| Formula | Symmetry | Theory | Plasma frequency ω$_{p}$ [eV] | r.m.s. Fermi speed [×10⁵ m/s] | ρ$_{0}$ × λ [×10⁻¹⁶ Ω m²] | Lowest plasma frequency ω$_{p}$ [eV] | Maximum plasma energy ħω_p [eV] | ρ × λ (best axis) [×10⁻¹⁶ Ω m²] |
|---|---|---|---|---|---|---|---|---|
| AlYbCsTe$_{3}$ | Cmcm | r2SCAN+rVV10 | 0.80 | 1.57 | 216 | 0.12 | 1.27 | 91.2 |
| AlIn$_{6}$Mg$_{12}$ | R$\bar{3}$ | DFT-r2SCAN | 4.49 | 7.10 | 18.7 | 4.14 | 4.66 | 17.7 |
| Ir$_{4}$CrTi$_{5}$ | P4/mmm | DFT-r2SCAN | 4.19 | 3.42 | 10.0 | 1.58 | 5.01 | 7.08 |
| PtFe$_{5}$ | P4/mmm | DFT-r2SCAN | 5.70 | 5.43 | 11.3 | 5.50 | 6.08 | 10.6 |
| WCaB$_{4}$ | Pbam | DFT-r2SCAN | 0.96 | 2.31 | 139 | 0.87 | 1.12 | 110 |
| TbPd2Si | #62 | DFT-r2SCAN | 2.39 | 3.35 | 31.0 | 1.84 | 2.82 | 23.0 |
| Mn$_{2}$ScSiC | Cmcm | DFT-r2SCAN | 2.94 | 3.24 | 19.5 | 2.41 | 3.22 | 16.8 |
| PdAgTe$_{3}$ | P$\bar{1}$ | r2SCAN+rVV10 | 2.78 | 4.55 | 32.0 | 1.77 | 4.08 | 16.4 |